rhombohedral CaCdAl$_{4}$Ge$_{2}$ in R$\bar{3}$m, No. 166, at the lattice parameters of CaCuAl$_{4}$Ge$_{2}$ by DFT (r2SCAN) => electronic DOS in a window of about ±0.2 eV centered on the Fermi energy 0.184 states/eV per atom
orthorhombic Sn$_{5}$C$_{4}$O in Immm, No. 71 by hybrid DFT (HSE06) => electronic DOS in a window of about ±0.2 eV centered on the Fermi energy 0.120 states/eV per atom
rhombohedral GeSiC$_{3}$ in R3m, No. 160 by rSCAN => electronic DOS in a window of about ±0.2 eV centered on the Fermi energy 0.117 states/eV per atom
tetragonal RuSi$_{2}$ in P4/mmm, No. 123 by DFT (r2SCAN) => electronic DOS in a window of about ±0.2 eV centered on the Fermi energy 0.259 states/eV per atom, average electron speed at the Fermi level 4.378 10⁵ m/s, modulus of rigidity (Hill average) 111.7 GPa, E$_{Hill}$ 280.0 GPa, elastic stiffness constant C$_{11}$ 347.7 GPa, elastic stiffness constant C$_{12}$ 78.61 GPa
LaLi3Al2 in P6/mmm by PBEsol+SOC => electronic DOS in a window of about ±0.2 eV centered on the Fermi energy 0.731 states/eV per atom
rocksalt indium monoselenide by DFT (LDA) => electronic DOS in a window of about ±0.2 eV centered on the Fermi energy 0.470 states/eV per atom, average electron speed at the Fermi level 9.005 10⁵ m/s
tetragonal ordered Ge$_{0.9}$Sn$_{0.1}$ in I$\bar{4}$, No. 82, (001)-plane biaxial strain: -0.8% by DFT-PBEsol => electronic DOS in a window of about ±0.2 eV centered on the Fermi energy 0.016 states/eV per atom, total energy per atom referenced to zero strain 1.164 meV per atom, average in-plane normal stress (+ tensile, − compressive) -0.946 GPa
tetragonal Fe$_{2}$CoPd in I4/mmm, No. 139 by vdW-DF2 => electronic DOS in a window of about ±0.2 eV centered on the Fermi energy 1.070 states/eV per atom, average electron speed at the Fermi level 2.844 10⁵ m/s, spin polarisation near the Fermi level -71.87 %, highest spin magnetic moment among all atomic sites 2.767 μ_B